formula, space group, method, result
Mg3Tl2Cl8, "C2/m, no. 12", HSE06, calculated direct gap Eg^dir 5.36 eV; calculated band gap including spin-orbit coupling 4.86 eV; calculated lowest direct energy gap with spin–orbit effects 4.97 eV
NpSc2FeO8, "Cmmm, no. 65", r2SCAN+U, average partial charge on iron by Bader partitioning 1.97 e; average partial charge on scandium by Bader partitioning 2.12 e; average partial charge on neptunium by Bader partitioning 2.98 e; average partial charge on oxygen by Bader partitioning -1.15 e
MoRbBr3Cl3, "Cm, no. 8", r2SCAN+U+rVV10 shifted to the HSE06 gap, long-wavelength index of refraction 2.35; high-frequency dielectric constant 5.54; optical constant n at 589 nm 2.28; long-wavelength birefringence 0.356; optical anisotropy Δn (589 nm) 0.744; direct absorption edge (α = 1 μm⁻¹) 1.21 eV
PtSrBr4, "I-4m2, no. 119", r2SCAN+rVV10, valence-band hole effective mass within the ab plane 8.1 mₑ; hole effective mass along the c axis 1.1 mₑ
In2Au8Ca, "C2/m, no. 12", r2SCAN, density ρ 14.7 g/cc
ordered Mg0.25Hg0.75Te, "P-43m, no. 215", r2SCAN+rVV10, energy separation between the two highest valence bands 0.00 eV
Co3Ti4Y2N3, "C2/c, no. 15", r2SCAN, formation energy from the elements -1.04 eV/atom
PuCaBr6, "R-3, no. 148", r2SCAN+U, modulus of the bromine nuclear quadrupole coupling e²Qq/h 110 MHz; highest nuclear quadrupole resonance frequency of bromine 56.2 MHz